[Si(C6H5O7)(OH)3]²⁻ anion in water, trigonal bipyramidal, singlet, ligand bound by 1 alcohol O and 1 carboxyl O, protonated at carboxyl O; ligand, in any protonation state: citrate / ωB97M-V/SMD//B3LYP-D4 with no outer waters / Wiberg bond order from Si to the ligand's alcohol O 0.61 / Si–O(carboxyl) Wiberg bond index 0.37 / lowest Si–OH WBI 0.63 / maximum Si–OH Wiberg bond index 0.71